Simulation summary

According to r2SCAN+rVV10, I4/mmm PbF₄(001) on Fm-3m SnF₃(100) has a W_sep of 0.370 J/m², a shortest interatomic distance across the interface of 2.77 Å and an interfacial dipole shift of 1.05 eV.